Simulation summary

Q: What does LDA give for Ni3In (P63/mmc)?
A: The D(E) averaged from about 0.2 eV below to about 0.2 eV above E_F is 1.259 states/eV per atom, the spin polarisation near the Fermi level is -24.54 % and the largest on-site spin moment is 0.132 μ_B.

Q: What does PBEsol give for the (1 0 0) PdAu4Ag3 surface (No. 139) (6.1 Å thick film)?
A: The D(E) averaged from about 0.2 eV below to about 0.2 eV above E_F is 0.319 states/eV per atom.

Q: What does r²SCAN give for the (1 0 1) La2Y4Sn3O2 surface (No. 139) (13.7 Å thick film)?
A: The D(E) averaged from about 0.2 eV below to about 0.2 eV above E_F is 0.619 states/eV per atom.

Task: estimate the r²SCAN result for the (10-10) BaIrO3 surface (No. 186) (4.9 Å thick film).
Answer: D(E) averaged from about 0.2 eV below to about 0.2 eV above E_F 0.344 states/eV per atom

Q: What does HSE06 give for a (001)-oriented film of NiAu (about 14 Å thick, with copper in place of the outermost gold)?
A: The D(E) averaged from about 0.2 eV below to about 0.2 eV above E_F is 0.226 states/eV per atom, the spin polarisation near the Fermi level is 1.91 % and the largest on-site spin moment is 0.868 μ_B.

Q: What does r²SCAN+SOC give for MgTi4Rh5 (P4/mmm)?
A: The D(E) averaged from about 0.2 eV below to about 0.2 eV above E_F is 0.913 states/eV per atom.

Task: estimate the HSE06 result for the (1 0 0) MnFe7 surface (No. 65) (5.6 Å thick film).
Answer: D(E) averaged from about 0.2 eV below to about 0.2 eV above E_F 0.266 states/eV per atom, spin polarisation near the Fermi level -22.84 % and largest on-site spin moment 4.131 μ_B

Task: estimate the r²SCAN result for the (1 0 1) W3MoCr2 surface (No. 123) (5.8 Å thick film).
Answer: D(E) averaged from about 0.2 eV below to about 0.2 eV above E_F 0.811 states/eV per atom, spin polarisation near the Fermi level 11.70 % and largest on-site spin moment 3.495 μ_B

Q: What does r²SCAN give for a (110)-oriented film of Nb2RuTe4 (slab thickness of about 11 Å, surface indexed in the ordered cell)?
A: The D(E) averaged from about 0.2 eV below to about 0.2 eV above E_F is 0.290 states/eV per atom.

Q: What does LDA give for the (110) surface of TiRu3Al2 (P4/mmm) (8.5 Å film)?
A: The D(E) averaged from about 0.2 eV below to about 0.2 eV above E_F is 0.775 states/eV per atom.

Q: What does LDA give for the (1 1 0) RuCuAl3 surface (No. 107) (6.6 Å thick film) (remark: doubtful)?
A: The D(E) averaged from about 0.2 eV below to about 0.2 eV above E_F is 0.384 states/eV per atom.

Q: What does rMS-RPBEl give for a 2D sheet of WSnS4 (No. 8) (N = 4 layers)?
A: The D(E) averaged from about 0.2 eV below to about 0.2 eV above E_F is 0.286 states/eV per atom.

Task: estimate the HSE06 result for the (1 1 0) Ca4PdIn surface (No. 15) (14.5 Å thick film).
Answer: D(E) averaged from about 0.2 eV below to about 0.2 eV above E_F 0.497 states/eV per atom

Q: What does r²SCAN give for Y4Ir2Pd (No. 166)?
A: The D(E) averaged from about 0.2 eV below to about 0.2 eV above E_F is 0.479 states/eV per atom.

Q: What does PBEsol give for a (001) film of PtCu2 (about 11 Å thick)?
A: The D(E) averaged from about 0.2 eV below to about 0.2 eV above E_F is 0.480 states/eV per atom.

Q: What does PBEsol give for the (1 1 0) CsCl-type LaTl surface (5.5 Å thick film)?
A: The D(E) averaged from about 0.2 eV below to about 0.2 eV above E_F is 0.969 states/eV per atom.

Task: estimate the r²SCAN+D3(BJ)-ATM result for the (11-20) BaGaAl surface (No. 187) (13.3 Å thick film).
Answer: D(E) averaged from about 0.2 eV below to about 0.2 eV above E_F 0.678 states/eV per atom

Task: estimate the PBEsol result for the (0 0 1) TaCuGe surface (No. 62) (14.7 Å thick film).
Answer: D(E) averaged from about 0.2 eV below to about 0.2 eV above E_F 0.421 states/eV per atom

Q: What does LDA give for the (1 1 0) RuNi4 surface (No. 87) (11.9 Å thick film)?
A: The D(E) averaged from about 0.2 eV below to about 0.2 eV above E_F is 1.707 states/eV per atom.

Q: What does optPBE-vdW give for the (10-11) Ag3CuIn3 surface (No. 194) (7.6 Å thick film)?
A: The D(E) averaged from about 0.2 eV below to about 0.2 eV above E_F is 0.434 states/eV per atom.

Task: estimate the TM result for the (0 1 0) ReFeP surface (No. 62) (7.5 Å thick film).
Answer: D(E) averaged from about 0.2 eV below to about 0.2 eV above E_F 0.787 states/eV per atom, spin polarisation near the Fermi level -14.17 % and largest on-site spin moment 1.796 μ_B

Q: What does r²SCAN give for TaCrB4 (No. 191)?
A: The D(E) averaged from about 0.2 eV below to about 0.2 eV above E_F is 0.229 states/eV per atom, the spin polarisation near the Fermi level is 16.39 % and the largest on-site spin moment is 2.363 μ_B.

Task: estimate the HSE06 result for TaW2Mo (No. 44).
Answer: D(E) averaged from about 0.2 eV below to about 0.2 eV above E_F 0.308 states/eV per atom and mean Fermi velocity ⟨v_F⟩ 8.695 10⁵ m/s

Q: What does HSE06 give for MgSc3Ru2 (No. 123) (remark: doubtful)?
A: The D(E) averaged from about 0.2 eV below to about 0.2 eV above E_F is 0.507 states/eV per atom.

Task: estimate the r²SCAN result for the (0 0 1) ScGe surface (No. 62) (8.1 Å thick film).
Answer: D(E) averaged from about 0.2 eV below to about 0.2 eV above E_F 0.827 states/eV per atom

Q: What does r²SCAN give for the (1 1 0) MgAgSn surface (No. 216) (9.1 Å thick film)?
A: The D(E) averaged from about 0.2 eV below to about 0.2 eV above E_F is 0.559 states/eV per atom.

Q: What does r²SCAN give for the (100) surface of Zr3Se (I-4) (11.0 Å film)?
A: The D(E) averaged from about 0.2 eV below to about 0.2 eV above E_F is 0.990 states/eV per atom.

Task: estimate the HSE06 result for the (1 1 0) Ti2WCu surface (No. 123) (6.7 Å thick film).
Answer: D(E) averaged from about 0.2 eV below to about 0.2 eV above E_F 0.690 states/eV per atom

Q: What does HSEsol give for the (1 1 0) Ag4Cu3 surface (No. 12) (10.9 Å thick film)?
A: The D(E) averaged from about 0.2 eV below to about 0.2 eV above E_F is 0.231 states/eV per atom.

Task: estimate the r²SCAN result for the (110) surface of CoB (Pnma) (5.2 Å film).
Answer: D(E) averaged from about 0.2 eV below to about 0.2 eV above E_F 0.635 states/eV per atom

Q: What does r²SCAN+SOC give for the (1 1 0) BaYIn2 surface (No. 123) (8.3 Å thick film)?
A: The D(E) averaged from about 0.2 eV below to about 0.2 eV above E_F is 0.562 states/eV per atom.

Q: What does HISS give for the (1 1 0) W8Cr surface (No. 139) (13.2 Å thick film)?
A: The D(E) averaged from about 0.2 eV below to about 0.2 eV above E_F is 0.451 states/eV per atom.